DFT results

rhombohedral La2MnAlO6 in R-3, #148; PET-OMat-S (machine-learned potential); lowest optical phonon frequency at Γ (imaginary shown as negative): -631.7 cm-1
tetragonal ZrCr2N3 in I4/mmm, #139; PBEsol (remark: not the ground state); density: 6.635 g/cm3; average nearest-neighbour interatomic distance: 2.026 angstrom; unit-cell parameter a: 3.063 angstrom; c lattice constant: 12.65 angstrom; average Cr-site bond length (6 nearest neighbors): 2.130 angstrom
Li4CaB2O6 in Pnnm, -1.5% biaxial strain in the (100) plane; PET-MAD-S 1.6 (machine-learned potential); strain energy per atom: 1.757 meV/atom; avg. in-plane stress (+ = tension): -1.902 GPa
orthorhombic RbPbI2Br in Pmmm, #47; GW (G0W0@PBEsol); calculated E_g: 2.92 eV